tetragonal AuNi4Sb4SnY5 (space group I-4, No. 82), pair: Sb Sn | a learned potential | ML-potential energy change for the most favourable interchange of two atoms (ML-relaxed cells, not DFT-relaxed) -0.07 eV | ΔE of the lowest-energy other atomic arrangement vs. the reference crystal by machine-learning force field (minimal cells, or any cell if clearly more stable than the reference, MLFF-relaxed and not DFT-relaxed) -10 meV/atom